DFT results

Task: estimate the r²SCAN result for the 11 O atoms (those within 4 Å of the defect) at an O vacancy (charge 0; the missing O was bonded to 2 Ga and 1 Zn; nearest metals Ga at 1.6 Å, Ga at 1.6 Å, Zn at 2.4 Å, Zn at 3.2 Å and Zn at 3.6 Å) in amorphous In-Ga-Zn-O (In:Ga:Zn = 1:1:2) (remark: not checked against measurements; a learned potential made the glass).
Answer: initial-state contribution to the mean oxygen 1s binding-energy shift from the same atoms in the absence of the defect 0.06 eV

Q: What does HSE06 on r2SCAN geometries give for an O atom (bonded to 1 In and 2 Ga; 3.75 Å from the defect) at interstitial H (charge -1; as H on metal; nearest metals In at 1.9 Å, In at 2.0 Å, Ga at 2.6 Å, In at 2.9 Å and Ga at 3.4 Å) in a-InGaO (In:Ga = 1:1) (remark: such values missed their lab check; a learned potential made the glass; usually not the lowest form at this charge; includes a lasting rearrangement of the glass)?
A: The NQCC C_Q for ¹⁷O is 6.17 MHz.

Task: estimate the r2SCAN + defect scattering theory result for off-center Si_Ta in tantalum disilicide (TaSi2) [P6222, No. 180] (remark: not checked against measurements).
Answer: Δρ_0,avg/c in the dilute limit 60.7 μΩ cm per at.%, a-axis residual resistivity per atomic percent in the dilute limit 75.4 μΩ cm per at.% and residual resistivity increase per at.% of defects along [001], dilute limit 31.5 μΩ cm per at.%

Q: What does HSE06 ΔSCF on r2SCAN geometries give for a Ga atom (with a share of the trapped electrons; neighbours O at 1.87, 1.94, 1.97 and 2.32 Å; nearest metal In at 2.78 Å; 1.45 Å from the defect) at an O vacancy (charge 0; the missing O was bonded to 2 In and 1 Ga; nearest metals Ga at 1.4 Å, In at 1.8 Å, In at 2.3 Å, Zn at 2.7 Å and Zn at 3.4 Å) in amorphous In-Ga-Zn-O (In:Ga:Zn = 4:2:3) (remark: not checked against measurements; a learned potential made the glass)?
A: The Ga 2p binding energy relative to the average for gallium in the defect-free film is -0.45 eV.

Task: estimate the LDA on r2SCAN+rVV10 geometries result for a shorted parallel-plate capacitor made of (0001)-oriented WZ Al0.75Sc0.25N and (111)-oriented, zirconium-terminated ZrN electrodes (8-cation-plane alloy slab with ordered zigzag chains of the minor cation, ZrN in the NaCl structure epitaxially strained to the slab, atomically abrupt contacts, no domain walls) (remark: the same calculation in HSE06 missed its lab check; a band edge is near the Fermi level in r2SCAN+rVV10, so carriers may spill into the film).
Answer: φ_Bn at the interface where P points from the electrode into the film 0.13 eV, n-type Schottky barrier with polarisation pointing towards the interface 1.16 eV, depth of the valence-band maximum below the electrode Fermi level (P away from the interface) 3.52 eV and E_F − E_V at the interface that the polarisation points towards 2.48 eV

Q: What does ωB97X-D3(BJ) give for gaseous H2O2⁺ (doublet, cation of: hydrogen peroxide)?
A: The harmonic wave number ν̃ of vibration 1 of 6 in order of increasing energy is 878 1/cm, the harmonic wave number ν̃ of vibration 2 of 6 in order of increasing energy is 1328 1/cm, the harmonic wave number ν̃ of vibration 3 of 6 in order of increasing energy is 1336 1/cm, the harmonic wave number ν̃ of vibration 4 of 6 in order of increasing energy is 1604 1/cm, the harmonic wave number ν̃ of vibration 5 of 6 in order of increasing energy is 3460 1/cm and the harmonic wave number ν̃ of vibration 6 of 6 in order of increasing energy is 3482 1/cm.

Q: What does PBEsol on r2SCAN geometries give for Fe occupying the Al site at the (110) glide plane, sheared to the top of the [001] slip barrier, in ruthenium monoaluminide (RuAl) [Pm-3m, No. 221] (remark: not checked against measurements; the straight path's top, though a path that relaxes sideways is lower)?
A: The segregation energy at the site closest to the fault plane (negative = bound) is 0.639 eV and the segregation energy at the lowest-energy site near the fault (negative = bound) is 0.005 eV.

Q: What does r2SCAN+rVV10//rev-vdW-DF2 give for the reaction Ta((CH3)3CN)(N(CH3)2)* → Ta((CH3)3CN)* + N(CH3)2* on N-terminated ε-TaN(10-11) (remark: the same calculation in rev-vdW-DF2 missed its lab check; only an estimate, as no saddle converged)?
A: The E_a from the adsorbed reactant is 0.66 eV.

Task: estimate the PBEsol ΔSCF on r2SCAN+rVV10 geometries result for a surface Zn atom (bonded to 3 O, and to P of the adsorbate; 1.6 Å below the adsorbate-free surface's top heavy atom) beside intact adsorbed PH3 on bare a-InGaZnO4 (surface coverage 0.86 nm⁻²) (remark: its lab check passed, but had no case like this; one small patch, and a learned potential made the glass).
Answer: Zn 2p3/2 relative binding energy (substrate line set to zero) 0.60 eV

Task: estimate the TASK result for O-deficient site (V_O) with added H close to the a-Al2O3/a-InGaZnO4 interface (distance from interface 1 into the amorphous Al2O3: 2.0 Å) (remark: one site in one model; one charge is only metastable; the passivant doesn't stay bonded at the defect; includes a wider rearrangement of the stack; its depth differs with its charge; the same calculation in HSE06 missed its lab check).
Answer: (+3/+2) charge transition level above the VBM of amorphous InGaZnO4 4.26 eV

Q: What does r2SCAN+rVV10 give for wurtzite AlN with Mg on 16.7% of the cation sites and Ti on 16.7% of the cation sites ((0001) film at -2% biaxial strain, one quasi-random Al32Mg8Ti8N48 cell)?
A: The volumetric mass density is 3.402 g/cm³, the effective polar phonon frequency perpendicular to c is 650 1/cm and the effective IR-active phonon frequency for E ∥ c is 583 1/cm.

Task: estimate the PBEsol ΔSCF on r2SCAN geometries result for Au on Hf's site in monoclinic HfO2 [P21/c] (charge -1, atom: Au with 4 O at 1.96 to 2.03 Å, part of the defect) (remark: such values missed their lab check, which had only other elements; the frozen core may make Au's shifts too large; less sure, as charge may have moved towards the hole).
Answer: Au 4f XPS chemical shift vs. Au on the Hf site (q = -3) 2.52 eV

Q: What does r2SCAN+rVV10 give for atomic Br adsorbed on Ru(0001), with a full layer of H in fcc hollows (coverage 0.99 per nm²) (remark: not checked against measurements; a bond of the surface opens)?
A: The adsorption energy, defined as E(adsorbate/surface) − E(surface) − E(free adsorbate) is -2.43 eV and the E_ads (vs. ½ Br2) is -1.26 eV.

Task: estimate the rev-vdW-DF2 on r2SCAN+rVV10 geometries result for the reaction Al-O + NH3 → Al-NH2 + H-O of one molecule with one Al-O bond in glassy Zr2Al2O7 (for cleavage of an individual 1.83 Å Al–O bond chosen for a low-lying transition state, target Al bearing 5 O, departing O shared by 2 Al and 1 Zr at 111° and 127° to that bond) (remark: the same calculation in r2SCAN+rVV10 missed its lab check on reaction energies; a learned potential made the glass; other bonds change too; the search is unsure in glasses with a metal; the attacked bond doesn't fully break).
Answer: Δ_rE relative to the infinitely separated molecule and glass, negative if exoergic 0.65 eV

Task: estimate the r²SCAN result for an O atom (bonded to 3 Ga; 2.56 Å from the defect) at interstitial H (charge +1; as a hydroxyl; nearest metals Ga at 2.2 Å, Ga at 2.3 Å, Ga at 2.6 Å, Ga at 2.9 Å and Ga at 2.9 Å) in non-crystalline Ga2O3 (remark: not checked against measurements; a learned potential made the glass; includes a lasting rearrangement of the glass; without the cell's charged background, about 0.2 eV higher per unit of positive charge; with the core hole its sign may differ).
Answer: initial-state ΔBE(O 1s) vs. the O mean in the defect-free film -0.48 eV and ΔE_B(O 1s, initial state) with respect to the same site in the defect-free cell -0.07 eV

Task: estimate the transition-state theory on RPBE//r2SCAN+rVV10 result for the reaction 2 N (adatoms) → N2(g) (desorption of a group V dimer) at two adatoms in neighbouring hollows (bare N and bare N) on clean GaN(0001) with N adatoms, strained by +1.5% in its plane (not counting the cost of moving one adatom there from the 2×2 pattern, 1.08 nm² cell) (remark: not checked against measurements; a spin crossing wasn't calculated; its electronic state is in doubt).
Answer: log10(k/s⁻¹) at 700 °C 1.0, log10(k/s⁻¹) at 900 °C 3.2 and log10(k/s⁻¹) at 1100 °C 4.7

Q: What does r2SCAN+rVV10 give for an unsupported 6-cation-layer Hf0.5Zr0.5O2 (001) slab cleaved from the centrosymmetric orthorhombic Pbcn phase (hkl relative to a 5.0 Å × 5.7 Å × 5.2 Å cell, alternating Hf and Zr cation planes, each surface covered with 2 H2O per 28 Å² cell) (remark: not checked against measurements)?
A: The effective CN in cation plane 1, numbered from the surface inward and averaged over both faces is 5.8, the effective CN in cation plane 2, numbered from the surface inward and averaged over both faces is 5.8 and the effective CN in cation plane 3, numbered from the surface inward and averaged over both faces is 5.8.

Q: What does r²SCAN give for C migration by the interstitial mechanism in Cu [Fm-3m] (at the highest saddle for diffusion in three dimensions, C next to 6 Cu) (remark: rough, from a coarse k-mesh)?
A: The relaxation volume is 11.6 Å³.

Q: What does ωB97X-D3(BJ) give for gaseous Mn(EtCp)2 (name: bis(ethylcyclopentadienyl)manganese) (remark: a ground state's spin is unsure)?
A: The zero-point energy is 7.748 eV.

Task: estimate the r2SCAN + Landauer transport result for Mn substituting for Ti at the (011) twin boundary in C54 TiSi2 (3.53 solute atoms per nm², with a the shortest axis and c the longest) (remark: this method missed its lab check on pure metals' clean boundaries; the solute hardly binds there; the solute's site lies off the boundary plane; what a magnetic solute adds depends strongly on the functional; the functionals differ on the solute's moment; may not be converged).
Answer: AR_↑ 5.32 fΩ m² and spin-resolved specific resistance (spin down) 2.15 fΩ m²

Q: What does r²SCAN give for a Zn atom (with a share of the trapped electrons; neighbours O at 1.96, 2.09 and 2.19 Å; nearest metal Ga at 2.57 Å; 1.72 Å from the defect) at an O vacancy (charge 0; the missing O was bonded to 1 In, 1 Ga and 2 Zn; nearest metals Ga at 1.6 Å, Zn at 1.7 Å, In at 2.4 Å, Zn at 2.6 Å and Zn at 3.3 Å) in amorphous In-Ga-Zn-O (In:Ga:Zn = 1:1:4) (remark: such values missed their lab check; a learned potential made the glass)?
A: The ⁶⁷Zn NQCC (C_Q) is -23.5 MHz and the quadrupolar asymmetry parameter η_Q is 0.72.

Q: What does CCSD(T)//ωB97X-D3(BJ) give for the gas-phase dissociative electron attachment e⁻ + IrMeCl → IrCl⁻ + CH3 (remark: not checked against measurements; a ground state's spin is unsure)?
A: The reaction threshold energy from thermochemistry at 0 K is 0.69 eV.

Q: What does PBEsol on HSE06 geometries give for interstitial H (charge -1; 1.4 Å into the Si from the interface; nearest its centre are H at 0.0 Å, Si at 1.6 Å and O at 2.3 Å) in a stack of Si(001) with an overlayer of Si4O5N2 (remark: atoms' shifts narrowly missed their lab check; one small model of the interface)?
A: The initial-state contribution to the defect-induced O 1s binding-energy shift of an atom 3.5 Å from the defect's center is -0.49 eV, the initial-state contribution to the defect-induced O 1s binding-energy shift of an atom 3.6 Å from the defect's center is -0.29 eV, the defect-induced N 1s BE shift without final-state effects (one atom 4.2 Å from the defect center, lower signed value of the 2 site types there) is -0.46 eV and the defect-induced chemical shift of the nitrogen 1s binding energy (initial state, one atom, higher-valued of 2 environments at 4.2 Å from the defect centre) is -0.33 eV.

Q: What does harmonic transition-state theory on rev-vdW-DF2 give for the reaction Al(acac)(CH3)2* → Al(CH3)2* + acac* on Mo(111) (acac: acetylacetonate) (remark: this method missed its lab check on barriers; the barrier may be far too high, as the path may not begin at the reactant's lowest pose)?
A: The log10(k_f/s⁻¹) at 200 °C is 8.4, the log10(k_f/s⁻¹) at 300 °C is 9.2, the log10(k_f/s⁻¹) at 400 °C is 9.8, the log10 k_b (s⁻¹ per site, unit coverages) at 300 °C is 5.2 and the base-10 logarithm of the reactive sticking coefficient at 300 °C is 0.0.